Computed values

Compound	System	Method	Remark	Quadrupole coupling C_Q of ⁷¹Ga [MHz]	Field-gradient asymmetry η
amorphous phase of InGaZnO4 (3 K/ps quench)	Ga atom (bonded to 4 O; 3.60 Å from the defect) at an O vacancy holding one H (charge -1; as H on metal; the missing O was bonded to 2 Ga and 1 Zn; nearest metals Zn at 1.4 Å, Ga at 1.4 Å, Ga at 2.0 Å, Zn at 3.4 Å and Zn at 3.7 Å)	DFT-r2SCAN	such values missed their lab check; a learned potential made the glass; it may ionize in a larger cell; metals trap two of the electrons, and in HSE06 such forms are almost never as stable as charge +1	30.2	0.30